Calculated properties

| crystal | system | functional | remark | energy relative to 0.5 perovskite SrTiO3 + 0.5 perovskite LaAlO3 [meV per formula unit] |
|---|---|---|---|---|
| perovskite-type SrTiO3/LaAlO3 superlattice with (111) interfaces | alternating 2 and 2 cation planes, zero stress | HSE06 on r²SCAN+rVV10 geometries | not checked against measurements | 40.4 |